Calculated properties

tetragonal In5CoNa (space group P4/mmm) / r2SCAN / largest site-resolved magnetic moment: 0.76 Bohr magnetons / magnetisation μ0M: 0.04 T / unsigned degree of spin polarisation at EF: 2 % / energy by which FM order is favored over the best competing order: 8 meV per magnetic atom
hexagonal CdKAs (space group P63/mmc), element: K / r2SCAN, harmonic / lowest optical phonon frequency ω_opt(Γ) in r2SCAN (< 0 if imaginary): 42 cm^-1 / r2SCAN maximum zone-center phonon frequency without the nonanalytic correction: 195 cm^-1 / min. cell-doubling phonon freq. (r2SCAN, imaginary as negative): 28 cm^-1 / largest imaginary phonon frequency (r2SCAN, given as negative, 0 if none): 0 cm^-1 / maximum phonon energy ħω_max (r²SCAN): 214 cm^-1 / mean vibrational frequency from the r²SCAN functional: 111 cm^-1
hexagonal Ni2ThH2 (space group P6/mmm) / r2SCAN / ρ: 10.34 g/cm³ / energy above the lowest-energy combination of other phases: 78 meV/atom / cohesive energy Ec: 4.37 eV/atom / electronic DOS g(EF): 0.46 per eV per atom
triclinic V2Li3O5 (space group P-1) / r2SCAN+U / V/N: 8.7 Å^3/atom
Ag2TiSe3 (space group Cmc21) / r2SCAN+rVV10 / magnetization M: 0.00 μB per atom
TiCl4 (space group I-42m), no spin / PBE / calculated lowest direct bandgap: 3.52 eV
monoclinic ZrMgLa2O6 (space group P21/c) / HSE06 / magnetization M: 0.00 μB per atom
AlHSe (space group P212121) / r2SCAN+rVV10 / formation energy per atom: -0.57 eV/atom
tetragonal Ti3Mg2N5 (space group I41/a) / r2SCAN / ρ: 4.51 g/cm³ / energy above the lowest-energy combination of other phases: -2 meV/atom / cohesive energy Ec: 5.79 eV/atom / electronic DOS g(EF): 0.22 per eV per atom
cubic CrCsSe2 (space group Fd-3m) / PBE / V/N: 26.9 Å^3/atom
trigonal GeBr (space group P-3m1) / r2SCAN+rVV10 / ρ: 4.25 g/cm³ / energy above the lowest-energy combination of other phases: 27 meV/atom / cohesive energy Ec: 3.17 eV/atom
calcite-type AlBO3 / Slack's formula on r2SCAN's elastic constants / κL (Slack, 300 K): 50.5 W/m·K
orthorhombic Ru3O5F (space group Cmmm) / PBE / incompressibility: 228 GPa
BaCaPb (space group Pnma) / HSE06 / calculated lowest direct bandgap: 0.65 eV
monoclinic AlPd2NaO6 (space group C2) / r2SCAN+rVV10 / ρ: 4.81 g/cm³ / energy above the lowest-energy combination of other phases: -6 meV/atom / cohesive energy Ec: 4.56 eV/atom
cubic RhCuCs2I6 (space group Fm-3m) / r2SCAN / V/N: 35.7 Å^3/atom